ZrF4(ads) → ZrF3(ads) + F(ads) on Al-terminated D023-ZrAl3(110)
functional: rev-vdW-DF2
Zr-F distance in the transition state (breaking bond): 3.35 Å
magnitude of the transition state's imaginary frequency (rigid slab): 137 cm-1
net Bader charge on the adsorbate in the transition state: -1.56 e
zero-point correction to the forward barrier: -0.03 eV